Computed values

Compound  Space group  Method  Distance to the next valence band of its spin [eV]
tetragonal RhRuTaO₆  P4₂nm  r2SCAN  0.00
monoclinic Li₂Tl₂NpTe₄  C2/m  r2SCAN+rVV10  0.04